1. decomposition of adsorbed CH<sub>2</sub>C(C)CH to adsorbed CH<sub>2</sub>CCH and adsorbed atomic carbon on the Ru(10-11) surface: r2SCAN+rVV10//rev-vdW-DF2 (remark: the same calculation in rev-vdW-DF2 missed its lab check) activation energy (E<sub>a</sub>) relative to the adsorbed reactant state 1.20 eV